DFT results

With r2SCAN, we obtain for the Cu-doped (11-23)[1-100] symmetric tilt GB in hcp Ru (one solute atom per 0.83 nm²) (remark: not checked against measurements; the host has moments that may be an artifact) a ΔE_seg,FS from substitutional bulk Ru, solute in as-cleaved position, negative if bound of -1.48 eV. With r2SCAN, we obtain for P at the coincidence interface of Ru(0001) with Si-terminated 3C-SiC(111) (one solute atom per 0.76 nm², matched at 4:3 surface cells, rotated by 30°, SiC strained by 1.4% and 1.4%) (remark: not checked against measurements; an idealized interface, with no sites tried inside the SiC) a free-surface segregation energy of a solute from a substitutional site in bulk Ru to the Ru fracture surface (negative if bound) of -2.63 eV. Calculations on Mn at the coincidence interface of Ru(0001) with β-Si3N4(0001) (one solute atom per 1.58 nm², matched at 25:3 surface cells, rotated by 30°, Si3N4 strained by 2.6% and 2.6%) with r2SCAN (remark: not checked against measurements; an idealized interface, with no sites tried inside the Si3N4; includes a transfer of charge that parted faces wouldn't have) yield a free-surface segregation energy of a solute from a substitutional site in bulk Ru to the Si3N4 fracture surface (negative if bound) of -0.97 eV. Calculations on Ti at the coincidence interface of Ru(0001) with Ti(0001) (one solute atom per 1.01 nm², matched at 16:13 surface cells, rotated by 13.9°, Ti strained by 2.2% and 2.2%) with r2SCAN (remark: not checked against measurements; an idealized interface, with no sites tried inside the Ti; the conductor would break within itself first) yield a free-surface segregation energy of a solute from a substitutional site in bulk Ru to the Ru fracture surface (negative if bound) of -0.63 eV.